1. SnF2O3S2 in P3121, #152: rev-vdW-DF2 D(E) averaged from about 0.4 eV below to about 0.4 eV above EF 0.101 states/eV per atom
2. Sr4Al5Cd in Amm2: SevenNet-0 (machine-learned potential) (remark: doubtful: it relaxed to a cell whose proportions differ from the given one's by over 8%) average volume per atom 31 Å3/atom
3. CsRb2ReO4 in P-421m: r²SCAN total-energy difference E − E(ordered I-4) -3.501 meV/atom
4. Sn6H16O4P2 in P-1, #2: r²SCAN+D3(BJ) average volume per atom 15 Å3/atom
5. CuCPS in Cm, #8: GGA-PBEsol D(E) averaged from about 0.4 eV below to about 0.4 eV above EF 0.195 states/eV per atom, ΔE relative to the R3m ordered structure (40% unlike pairs) -60.57 meV/atom
6. TiNb5NiPt in Pmm2, +0.75% biaxial strain in the (100) plane: r²SCAN length of lattice vector a 5.072 Å, b 5.152 Å, lattice constant c 5.125 Å, ρ 9.499 g cm⁻³, mean nearest-neighbour distance 2.609 Å, smallest first-neighbour distance of platinum 2.822 Å
7. Ga4CaO7 in C2/c, #15, uniaxially strained by +2.4% along [100], zero transverse strain: GLLB-SC calculated minimum vertical band gap 5.235 eV
8. PdMn in P4/mmm, #123: WC (remark: not the ground state; doubtful: the average over energy may be far from the value at the Fermi level itself, and can even change the other way) D(E) averaged from about 0.2 eV below to about 0.2 eV above EF 0.426 states/eV per atom